Computed values

Calculations on AlFeMnTi (F-43m, no. 216) with DFT (r2SCAN) (remark: doubtful: it includes the strain energy of another functional's geometry) yield a ΔEf of -0.3 eV per atom.
With PET-OMAD-S (machine-learned potential), we obtain for Ca4GeSe5 (I4, no. 79) a ΔEf of -1.7 eV per atom.
Calculations on PtVB (Cmcm, no. 63) with DFT (r2SCAN) yield a ΔEf of -0.7 eV per atom.
Calculations on TiZrGe2O8 (I-4, no. 82) with RPA@r²SCAN yield a ΔEf of -2.6 eV per atom.
With PET-OMAD-S (machine-learned potential), we obtain for Sc6SiS5 (C2/m, no. 12) a ΔEf of -1.8 eV per atom.
Calculations on a 2D form of Bi2InTe4 (R-3m, no. 166) (thickness 1 layer) with r²SCAN+D3(BJ) yield a ΔEf of -0.2 eV per atom.
Calculations on AlCa2Si (Amm2, no. 38) with DFT (LDA) yield a ΔEf of -0.4 eV per atom.
With SCAN, we obtain for PbMgSSe (P-6m2, no. 187) (remark: doubtful: it includes the strain energy of another functional's geometry) a ΔEf of -1.0 eV per atom.
With PET-OMat-S (machine-learned potential), we obtain for Ni2Cu2PdSc (Imm2, no. 44) a ΔEf of -0.4 eV per atom.
With PET-OMat-S (machine-learned potential), we obtain for Y3ScAl4 (P4/mmm) a ΔEf of -0.4 eV per atom.
Calculations on Sn4Pb4SeS5Te2 (Fmm2, no. 42) with PET-OMat-S (machine-learned potential) yield a ΔEf of -0.4 eV per atom.
Calculations on Sn6GaIn8 (R-3, no. 148) with hybrid DFT (HSE06) (remark: doubtful: it includes the strain energy of another functional's geometry) yield a ΔEf of 0.1 eV per atom.